First-principles data

According to LAK with a full core hole on r2SCAN geometries, an O atom (neighbours Ga at 1.88 Å (which has 5 O), Ga at 1.91 Å (6 O), Ga at 2.02 Å (5 O)) in amorphous indium gallium zinc oxide with an atomic ratio of In:Ga:Zn = 1:4:1 (defect-free, quenched sample 1, 1 eV broadening, energy scale calibrated to ZnO's measured peak) (remark: not checked against measurements; a learned potential made the glass) has a peak cross-section of the O K-edge absorption (1st of 2 peaks) of 1.25 Mb and a peak cross-section of the O K-edge absorption (2nd of 2 peaks) of 0.87 Mb.